Computed values

BiTeSe₃ (No. 11) by r²SCAN+rVV10 -> mass per unit volume 6.12 g/cm³
Y₂Sc₆O (No. 139) by DFT-r2SCAN -> mass per unit volume 3.59 g/cm³
Sr2Au4ZnSn3 (P-4m2) by DFT-r2SCAN -> mass per unit volume 9.54 g/cm³
Sc₃₉N₃₄ (No. 164) by DFT-r2SCAN -> mass per unit volume 4.12 g/cm³
2H-NbS2 (P63/mmc) by r²SCAN+rVV10 (remark: elastically unstable) -> mass per unit volume 4.09 g/cm³ [measured: density 4.41 g/cm³ (hexagonal)]
Ge5Te6 (R-3m) by r²SCAN+rVV10 -> mass per unit volume 6.31 g/cm³
La2Rh4BiAs3 (P-4m2) by DFT-r2SCAN -> mass per unit volume 9.45 g/cm³
Cu6Al (R-3) by DFT-r2SCAN -> mass per unit volume 8.14 g/cm³
V₃AlC (No. 62) by DFT-r2SCAN (remark: elastically unstable) -> mass per unit volume 5.24 g/cm³
Cu3SiO4 (I-42m) by DFT-r2SCAN -> mass per unit volume 5.34 g/cm³
La2PtZn4Ge3 (P-4m2) by DFT-r2SCAN -> mass per unit volume 8.15 g/cm³
Eu2Si5N8 (Pmn21) by DFT-r2SCAN -> mass per unit volume 5.11 g/cm³